We ran r2SCAN on a Zn atom (bonded to 4 O; 3.72 Å from the defect) at an O vacancy (charge 0; the missing O was bonded to 1 In, 1 Ga and 1 Zn; nearest metals In at 1.7 Å, Ga at 1.7 Å, Zn at 2.4 Å, Ga at 3.0 Å and Zn at 3.7 Å) in amorphous InGaZnO4 of low density (4.75 g/cm³) (remark: not checked against measurements; a learned potential made the glass; with the core hole its sign may differ) and found that its Zn 1s binding energy shift in the initial-state approximation, relative to the Zn mean in the pristine film is 0.06 eV and its Zn 1s BE shift (initial state only, same atom, defective minus pristine) is -0.01 eV.